{"compound": "BaZnS2", "space_group": "Pnma", "method": "G0W0 from r2SCAN (with r2SCAN's spin-orbit coupling added)", "calculated direct QP gap (G₀W₀+SOC) [eV]": 3.43, "lowest direct bandgap relative to the fundamental bandgap (one-shot GW with spin-orbit interaction) [eV]": 0.00}
{"compound": "orthorhombic AlOF", "space_group": "No. 59", "method": "G0W0 from r2SCAN", "calculated direct QP gap (G₀W₀+SOC) [eV]": 9.71, "lowest direct bandgap relative to the fundamental bandgap (one-shot GW with spin-orbit interaction) [eV]": 0.00}